{"compound": "fluorinated alpha-Al₂O₃(0001), 10.2 F/nm²", "system": "ligand transfer F* + Zn(CH3)2 → CH3* + ZnF(CH3), which hands CH3 to a top Al atom (originally bonded to 2 O and 2 F), 1.37 nm^2 surface supercell", "method": "transition-state theory on HSE06-D3(BJ)//r2SCAN+rVV10", "remark": "r2SCAN+rVV10 missed its lab check on barriers; the products lie above the transition state; the starting site has a lower form", "base-10 logarithm of the forward rate constant in s⁻¹ at 150 °C, with the adsorbed state as the initial state": 10.7, "base-10 logarithm of the forward rate constant in s⁻¹ at 250 °C, with the adsorbed state as the initial state": 10.9, "base-10 logarithm of the forward rate constant in s⁻¹ at 350 °C, with the adsorbed state as the initial state": 11.1}
{"compound": "β-Si3N4(0001) with 6.0 Si-H and 6.0 NH per nm²", "system": "etch step (*N)2(*NH)SiH + HF(g) + H2O(g) → (*N)(*NH)SiHF + *NH + H2O(g) (HF breaking the Si-N back bond (to *N), with H2O as the proton's relay), 1.50 nm² cell", "method": "transition-state theory on HSE06-D3(BJ)//r2SCAN+rVV10 with a ωB97M-V cluster correction", "remark": "r2SCAN+rVV10 missed its lab check on barriers", "log10 of the forward rate constant (s⁻¹) at 25 °C, starting from the adsorbed reactant": -3.6, "log10 of the forward rate constant (s⁻¹) at 250 °C, starting from the adsorbed reactant": 3.3, "log10 of the forward rate constant (s⁻¹) at 600 °C, starting from the adsorbed reactant": 7.0}
{"compound": "Ta(110) with 3.3 F per nm² on its terrace", "system": "etch step *TaOF + *F → TaOF2(g) (the Ta is an adatom, and takes F from the terrace), 1.23 nm² cell", "method": "transition-state theory on rev-vdW-DF2//r2SCAN+rVV10", "remark": "not checked against measurements; its electronic state is in doubt; the products lie above the transition state", "log10 of the first-order rate constant k (s⁻¹) for crossing the barrier at 25 °C": -1.9, "log10 of the first-order rate constant k (s⁻¹) for crossing the barrier at 250 °C": 4.4, "log10 of the first-order rate constant k (s⁻¹) for crossing the barrier at 600 °C": 7.8}
{"compound": "low-cristobalite SiO₂(101) with 4.9 single silanol groups per square nanometre", "system": "reaction O-Fe(C5H5)* + H2O → O-Fe(OH)* + CpH (co-reactant's ligand exchange; following O-H* + FeCp2 → O-Fe(C5H5)* + CpH; the grafted Fe is bonded to one O and one OH of the surface), periodic surface cell, 1.63 nm²", "method": "transition-state theory on rev-vdW-DF2//r2SCAN+rVV10", "remark": "r2SCAN+rVV10 missed its lab check on barriers; the products lie above the transition state", "log10 k (s⁻¹) for barrier crossing starting from an intermediate, 300 °C": 7.0, "log10 k (s⁻¹) for barrier crossing starting from an intermediate, 400 °C": 7.8}
{"compound": "Si₀.₅Ge₀.₅(100)-(2×1) with one H per dimer atom", "system": "etch step (*Ge)SiF3 + HF(g) + H2O(g) → *GeH + H2O(g) + SiF4(g) (HF breaking the last Si-Ge back bond, with H2O as the proton's relay; once the site has reacted with 2 HF), initial Si site coordination: 3 F at 1.58/1.59/1.59 Å + 1 Ge at 2.37 Å, A_cell = 1.22 nm²", "method": "transition-state theory on rev-vdW-DF2//r2SCAN+rVV10", "remark": "r2SCAN+rVV10 missed its lab check on barriers; a lower path may exist; one random arrangement of the alloy", "base-10 logarithm of the forward rate constant in s⁻¹ at 25 °C, with the adsorbed state as the initial state": -6.9, "base-10 logarithm of the forward rate constant in s⁻¹ at 250 °C, with the adsorbed state as the initial state": 0.6, "base-10 logarithm of the forward rate constant in s⁻¹ at 600 °C, with the adsorbed state as the initial state": 4.5}
{"compound": "hydrogen-passivated Si(100)-2×1 surface with one H bonded to each dimer Si atom", "system": "reaction Si-H* + Ge2H6 → Si-GeH3* + GeH4 (ligand exchange on a hydrogen-ended surface; GeH3 = germyl), slab area 1.18 nm² per cell", "method": "transition-state theory on HSE06-D3(BJ)//r2SCAN+rVV10 with a CCSD(T) cluster correction", "remark": "not checked against measurements", "log_10 k(300 °C) for barrier crossing by the adsorbed reactant (k in s⁻¹)": -10.7, "log_10 k(400 °C) for barrier crossing by the adsorbed reactant (k in s⁻¹)": -7.2}
{"compound": "clean monoclinic HfO₂(-111)", "system": "reaction MeOH → OMe* + H* (dissociative adsorption), slab area 1.31 nm² per cell", "method": "transition-state theory on rev-vdW-DF2//r2SCAN+rVV10", "remark": "r2SCAN+rVV10 missed its lab check on barriers", "log_10 k(100 °C) for barrier crossing by the adsorbed reactant (k in s⁻¹)": 10.9, "log_10 k(200 °C) for barrier crossing by the adsorbed reactant (k in s⁻¹)": 11.2, "log_10 k(300 °C) for barrier crossing by the adsorbed reactant (k in s⁻¹)": 11.4, "log_10 k(400 °C) for barrier crossing by the adsorbed reactant (k in s⁻¹)": 11.6}
{"compound": "clean InN (11-20) facet", "system": "reaction Ga(C2H5)3(g) → Ga(C2H5)2* + C2H5* (dissociative adsorption; Ga(C2H5)2 goes to the N atom and C2H5 to the In atom) at two bonded surface atoms (bare In and bare N), periodic surface cell, 1.40 nm²", "method": "transition-state theory on RPBE//r2SCAN+rVV10", "remark": "r2SCAN+rVV10 missed its lab check on barriers", "base-10 logarithm of the rate constant (s⁻¹) at 400 °C, with the adsorbed state as the initial state": 11.8, "base-10 logarithm of the rate constant (s⁻¹) at 550 °C, with the adsorbed state as the initial state": 12.0, "base-10 logarithm of the rate constant (s⁻¹) at 700 °C, with the adsorbed state as the initial state": 12.1}
{"compound": "fluorine-passivated Ge(100)-2×1 surface with one fluorine atom on each dimer atom", "system": "etch step (*Ge)2(*GeF)GeF + HF(g) → (*Ge)2GeF2 + *GeHF (HF breaking the Ge-Ge dimer bond), supercell cross-section 1.28 nm²", "method": "transition-state theory on rev-vdW-DF2//r2SCAN+rVV10", "remark": "r2SCAN+rVV10 missed its lab check on barriers", "log10 of the forward rate constant (s⁻¹) at 25 °C, starting from the adsorbed reactant": -6.5, "log10 of the forward rate constant (s⁻¹) at 250 °C, starting from the adsorbed reactant": 1.7, "log10 of the forward rate constant (s⁻¹) at 600 °C, starting from the adsorbed reactant": 6.1}
{"compound": "H-covered 3C-SiC(001) 2×1 surface", "system": "reaction NH2(g) + H* → NH3(g) (abstraction by a radical) at a surface Si atom, periodic surface cell, 1.52 nm²", "method": "transition-state theory on r2SCAN+rVV10", "remark": "this method missed its lab check on barriers; a higher saddle may lie on the way; an electron probably moves on adsorption; other bonds change too; the surface has already gained unpaired spins", "base-10 logarithm of the rate constant (s⁻¹) at 1100 °C, with the adsorbed state as the initial state": 10.0, "base-10 logarithm of the rate constant (s⁻¹) at 1350 °C, with the adsorbed state as the initial state": 11.0, "base-10 logarithm of the rate constant (s⁻¹) at 1600 °C, with the adsorbed state as the initial state": 11.7}
{"compound": "clean GaN (10-10) facet", "system": "reaction Al(CH3)3(g) → Al(CH3)2* + CH3* (dissociative adsorption; Al(CH3)2 goes to the N atom and CH3 to the Ga atom) at two top atoms that face each other across a trough (bare Ga and bare N), periodic surface cell, 1.32 nm²", "method": "transition-state theory on HSE06-D3(BJ)//r2SCAN+rVV10", "remark": "r2SCAN+rVV10 missed its lab check on barriers", "base-10 logarithm of the rate constant (s⁻¹) at 700 °C, with the adsorbed state as the initial state": 11.6, "base-10 logarithm of the rate constant (s⁻¹) at 900 °C, with the adsorbed state as the initial state": 11.7, "base-10 logarithm of the rate constant (s⁻¹) at 1100 °C, with the adsorbed state as the initial state": 11.7}
{"compound": "otherwise uncovered (110) surface of InSb", "system": "reaction CH3* + H* → CH4(g) (recombinative desorption) at two top atoms that face each other across a trough (In-CH3 and Sb-H), periodic surface cell, 1.80 nm²", "method": "transition-state theory on rev-vdW-DF2//r2SCAN+rVV10", "remark": "r2SCAN+rVV10 missed its lab check on barriers", "base-10 logarithm of the barrier-crossing rate constant in s⁻¹ at 300 °C": 5.4, "base-10 logarithm of the barrier-crossing rate constant in s⁻¹ at 400 °C": 6.4, "base-10 logarithm of the barrier-crossing rate constant in s⁻¹ at 500 °C": 7.1}
{"compound": "otherwise uncovered (110) surface of GaSb", "system": "reaction CH3* + H* → CH4(g) (recombinative desorption) at two top atoms that face each other across a trough (Ga-CH3 and Sb-H), periodic surface cell, 1.58 nm²", "method": "transition-state theory on RPBE//r2SCAN+rVV10", "remark": "r2SCAN+rVV10 missed its lab check on barriers", "base-10 logarithm of the barrier-crossing rate constant in s⁻¹ at 400 °C": 4.3, "base-10 logarithm of the barrier-crossing rate constant in s⁻¹ at 550 °C": 5.8, "base-10 logarithm of the barrier-crossing rate constant in s⁻¹ at 700 °C": 6.8}